According to GFN1-xTB (tight binding), a neutral germanium vacancy (site 6 of 10) in monoclinic Ge$_{10}$Si$_{5}$C (Pm) (calculated in a cell of 64 atoms) has a density of states N(E) averaged over approximately E$_{F}$ ± 0.4 eV of 0.191 states/eV per atom.